Calculated properties

bixbyite In2O3 in Ia-3, Mg on In's site next to Zn on In's site, charge -1, spin 1/2, on the In site with 6 O at a mean 2.18 Å and the In site with 6 O at a mean 2.19 Å, about C1 symmetry, nucleus: In with 6 O at 2.15 to 2.20 Å, 2.17 Å from the atom with the most spin by r2SCAN on HSE06 geometries (remark: this charge is never the stable one; the isotropic part lacks core polarization) → isotropic ¹¹⁵In hyperfine coupling a -116 MHz, axial ¹¹⁵In hyperfine coupling b (A∥ = a + 2b) -3.12 MHz